Computed values

## CsK2AsF6 [P21/c]
r2SCAN shifted to the HSE06 gap results
photon energy at which the direct absorption coefficient reaches 1 μm⁻¹: 5.79 eV
calculated absorption onset energy minus bandgap: 0.00 eV
photon energy at which the direct absorption coefficient reaches 10 μm⁻¹: 5.86 eV
589 nm absorption coefficient due to k-conserving transitions: 0.00 per μm
ideal solar cell efficiency for a 0.5 μm thick absorber with direct absorption only: 0.0 %

## tetragonal Ag12Zn3Al [P4/mmm]
r2SCAN results
d_NN(Ag–Ag): 2.85 Å
shortest Ag–Zn distance: 2.85 Å
shortest Ag–Al distance: 2.86 Å

## PbPdNpO6 [P-31c]
r2SCAN results
formation energy relative to the convex hull: 45 meV per atom
cohesive energy of the solid: 4.92 eV/atom
crystallographic density D_x: 7.98 g/cm3
SOC-corrected formation energy: -1.773 eV/atom

## monoclinic RbCaCoCl5 [C2/c]
r2SCAN+U+rVV10 results
average Bader charge of Rb: 0.88 e
average Bader charge of Ca: 1.60 e
average Bader charge of Co: 1.25 e
average Bader charge of Cl: -0.75 e

## triclinic RbSbSe2 [P-1]
r2SCAN+rVV10 results
shear modulus: 10.5 GPa
Young's modulus E: 26.7 GPa
Poisson's ratio ν: 0.27
crystallographic density D_x: 4.67 g/cm3
inverse volume compressibility: 18.9 GPa
A_U: 1.0

## Lu15ZrO24 [C2]
r2SCAN results
Lu 5d projected DOS at the Fermi level (states/eV per Lu atom): 0.15
Lu 4f projected DOS at the Fermi level (states/eV per Lu atom): 0.001
Zr 4d projected DOS at the Fermi level (states/eV per Zr atom): 2.43
O 2p projected DOS at the Fermi level (states/eV per O atom): 0.039

## tetragonal LuAg2 [I4/mmm]
r2SCAN results
volume: 20.1 Å^3/atom

## BaTeF [C2/m]
r2SCAN+rVV10 shifted to the HSE06 gap results
calculated absorption onset energy minus bandgap: 0.32 eV
photon energy at which the direct absorption coefficient reaches 10 μm⁻¹: 2.85 eV
589 nm absorption coefficient due to k-conserving transitions: 0.00 per μm
ideal solar cell efficiency for a 0.5 μm thick absorber with direct absorption only: 9.0 %

## orthorhombic MgIn6Sn5 [Cmmm]
r2SCAN results
In 5s PDOS per atom integrated over occupied states: 1.4
In 5s-band center vs. E_F (occupied states): -4.58 eV
In 5p PDOS per atom integrated over occupied states: 1.8
In 5p-band center vs. E_F (occupied states): -3.85 eV
Sn 5s PDOS per atom integrated over occupied states: 1.6
Sn 5s-band center vs. E_F (occupied states): -6.48 eV

## monoclinic BaSbF6 [C2/m]
r2SCAN results
Ba 5p PDOS per atom integrated over occupied states: 5.9
VBM-referenced center of mass of the occupied Ba 5p partial DOS: -12.41 eV
Sb 5s PDOS per atom integrated over occupied states: 1.3
VBM-referenced center of mass of the occupied Sb 5s partial DOS: -6.82 eV
Sb 5p PDOS per atom integrated over occupied states: 0.9
VBM-referenced center of mass of the occupied Sb 5p partial DOS: -7.07 eV

## Ag5Co3F12 [P-62m]
r2SCAN+U results
electric field gradient (EFG) V_zz at cobalt nuclei: -8.37 ×10²¹ V/m²
η of the EFG at Co: 0.94
magnitude of C_Q(Co): 85.0 MHz
Co NQR frequency ν_NQR (highest line): 16.5 MHz

## rhombohedral Pa4AmO10 [R-3m]
r2SCAN results
average Bader volume per Pa atom: 15.9 Å³
average Bader volume per Am atom: 17.2 Å³
average Bader volume per O atom: 12.3 Å³

## orthorhombic CaPtAl [Pbcm]
r2SCAN results
E_form: -1.02 eV/atom

## tetragonal La2MgPt2 [P4/mbm]
r2SCAN results
shortest La–Pt distance: 2.96 Å
shortest Mg–Pt distance: 3.05 Å

## orthorhombic C6H4N2O5 [P212121]
r2SCAN+rVV10 results
C 2p PDOS per atom integrated over occupied states: 2.5
VBM-referenced center of mass of the occupied C 2p partial DOS: -5.31 eV
H 1s PDOS per atom integrated over occupied states: 0.6
VBM-referenced center of mass of the occupied H 1s partial DOS: -6.32 eV
O 2p PDOS per atom integrated over occupied states: 4.5
VBM-referenced center of mass of the occupied O 2p partial DOS: -3.30 eV

## YScCuAl [F-43m]
r2SCAN results
Y 4d PDOS per atom integrated over occupied states: 2.3
Y 4d-band center vs. E_F (occupied states): -2.06 eV
Sc 3d PDOS per atom integrated over occupied states: 1.7
Sc 3d-band center vs. E_F (occupied states): -1.66 eV
Cu 3d PDOS per atom integrated over occupied states: 9.7
Cu 3d-band center vs. E_F (occupied states): -2.96 eV